Calculated properties

Formula; System; Method; Remark; Result
H-passivated Si(100)-2×1 with each dimer atom bonded to one H; reaction RuCpEt(CO)2 → Ru(C5H5)Et(CO)* + CO (RuCpEt(CO)2 = dicarbonyl(cyclopentadienyl)(ethyl)ruthenium), in-plane cell area 1.18 nm²; ωB97M-V//r²SCAN+rVV10; "r2SCAN+rVV10 missed its lab check on barriers; a lower path may exist"; "barrier height measured from the adsorbed state 2.49 eV; saddle-point energy relative to the isolated reactants 1.86 eV"
amorphous SiO2 with 4.1 OH per nm²; "etch step (*O)2SiF2 + H2O(g) → (*O)SiF2(OH) + *OH (H2O breaking the Si-O back bond; once the site has reacted with 1 HF), at a site where one Si atom starts bonded to F at 1.57, F at 1.58, O at 1.59, O at 1.61 Å, 1.45 nm² cell"; HSE06-D3(BJ)//r²SCAN+rVV10; "r2SCAN+rVV10 missed its lab check on barriers; one patch of a glass that a learned potential made; one site of one small amorphous model; the surface is metastable, as it has a lower form"; "barrier height measured from the adsorbed state 1.32 eV; ΔE_TS (relative to the separated reactants) 0.62 eV; barrier height for the reverse reaction 0.73 eV"